Calculated properties

Formula, Space group, System, Functional, Remark, Result
Zr2Zn3Ge, Pmm2, -, HSE12s, -, electronic DOS in a window of about ±0.2 eV centered on the Fermi energy 0.401 states/eV per atom
LuIr₄Au, F-43m, on the lattice of LuNi4Au, r²SCAN+rVV10, -, electronic DOS in a window of about ±0.2 eV centered on the Fermi energy 0.796 states/eV per atom
Nb4ZnSiC2, P-6m2, -, DFT (r2SCAN), -, electronic DOS in a window of about ±0.2 eV centered on the Fermi energy 0.401 states/eV per atom
AuIn₂, P4/nmm, -, mBEEF, -, electronic DOS in a window of about ±0.2 eV centered on the Fermi energy 0.355 states/eV per atom
LiO₈, C2, -, AM05, -, electronic DOS in a window of about ±0.2 eV centered on the Fermi energy 0.321 states/eV per atom
AuSbSe2, R-3m, -, DFT (r2SCAN), -, electronic DOS in a window of about ±0.2 eV centered on the Fermi energy 0.296 states/eV per atom; avg. Fermi velocity vF 8.026 10⁵ m/s
MgPdZn2, I4/mmm, -, WC+SOC, -, electronic DOS in a window of about ±0.2 eV centered on the Fermi energy 0.221 states/eV per atom; avg. Fermi velocity vF 10.04 10⁵ m/s
SnCd₃SSe₃, R3m, at 0.5 GPa, rev-vdW-DF2, -, electronic DOS in a window of about ±0.2 eV centered on the Fermi energy 0.123 states/eV per atom
tungsten diarsenide, C2/m, -1% biaxial strain in the (001) plane, DFT (r2SCAN), -, electronic DOS in a window of about ±0.2 eV centered on the Fermi energy 0.326 states/eV per atom; strain energy per atom 3.161 meV/atom; average in-plane stress (σxx + σyy)/2 (tensile > 0) -3.162 GPa
PtTa2S4Se2, C2/m, -, HSE06+D3(BJ), -, electronic DOS in a window of about ±0.2 eV centered on the Fermi energy 0.123 states/eV per atom
Zr₄AlGe, I422, -, DFT (PBEsol), -, electronic DOS in a window of about ±0.2 eV centered on the Fermi energy 0.751 states/eV per atom; Hill shear modulus 70.34 GPa; Hill-averaged Young's modulus 175.8 GPa; elastic stiffness constant C11 176.3 GPa; elastic stiffness constant C12 82.56 GPa; elastic stiffness constant C13 81.76 GPa
Au₂NiIn, I4/mmm, on the lattice of Au2AgIn, optB88-vdW, -, electronic DOS in a window of about ±0.2 eV centered on the Fermi energy 0.605 states/eV per atom; avg. Fermi velocity vF 6.790 10⁵ m/s; largest local spin magnetic moment μ_spin 0.000 Bohr magnetons
LiBaZnF₆, P312, -, vdW-DF-cx, "doubtful: a missing or small moment may come from starting with too little spin, or none", electronic DOS in a window of about ±0.2 eV centered on the Fermi energy 1.025 states/eV per atom
Hf₂MoCN₂, Imm2, -, hybrid DFT (HSE06), -, electronic DOS in a window of about ±0.2 eV centered on the Fermi energy 0.267 states/eV per atom
Pd2AuAl3, P4/mmm, -, hybrid DFT (HSE06), -, electronic DOS in a window of about ±0.2 eV centered on the Fermi energy 0.217 states/eV per atom
MgTiTa, P4/nmm, -, hybrid DFT (HSE06), -, electronic DOS in a window of about ±0.2 eV centered on the Fermi energy 0.628 states/eV per atom
NbInSn, Cmcm, -, hybrid DFT (HSE06), -, electronic DOS in a window of about ±0.2 eV centered on the Fermi energy 0.242 states/eV per atom
niobium, Fddd, at 9 GPa, GAM, -, electronic DOS in a window of about ±0.2 eV centered on the Fermi energy 1.144 states/eV per atom; avg. Fermi velocity vF 5.120 10⁵ m/s
LaCoNiB₂, I-4m2, -, WC, -, electronic DOS in a window of about ±0.2 eV centered on the Fermi energy 0.452 states/eV per atom
TaW2S4, C2/m, -, DFT (PBEsol), -, electronic DOS in a window of about ±0.2 eV centered on the Fermi energy 0.401 states/eV per atom; Hill shear modulus 86.01 GPa; Hill-averaged Young's modulus 215.9 GPa; ν_VRH 0.255; longitudinal acoustic velocity (polycrystalline average) 5.106 km/s; S-wave velocity of the polycrystalline material 2.928 km/s
Sn₄CGe₃, P-4m2, -, DFT (PBEsol), -, electronic DOS in a window of about ±0.2 eV centered on the Fermi energy 0.171 states/eV per atom
CaYSe2, P4/mmm, -, DFT (PBEsol), -, electronic DOS in a window of about ±0.2 eV centered on the Fermi energy 0.295 states/eV per atom; avg. Fermi velocity vF 7.929 10⁵ m/s; Hill shear modulus 43.08 GPa; Hill-averaged Young's modulus 107.2 GPa; elastic stiffness constant C11 123.1 GPa; elastic stiffness constant C12 70.80 GPa
Ba2IrAuN, P4/mmm, -, hybrid DFT (HSE06), -, electronic DOS in a window of about ±0.2 eV centered on the Fermi energy 0.336 states/eV per atom; Hill shear modulus 34.93 GPa; Hill-averaged Young's modulus 89.67 GPa; elastic stiffness constant C11 100.8 GPa; elastic stiffness constant C12 27.49 GPa; elastic stiffness constant C13 26.49 GPa
γ′-TaCo₃, -, "+2.4% biaxial strain in the (111) plane, other dimensions held", DFT (r2SCAN), -, electronic DOS in a window of about ±0.2 eV centered on the Fermi energy 0.741 states/eV per atom; avg. Fermi velocity vF 2.797 10⁵ m/s; strain energy per atom 26.25 meV/atom; average in-plane stress (σxx + σyy)/2 (tensile > 0) 14.06 GPa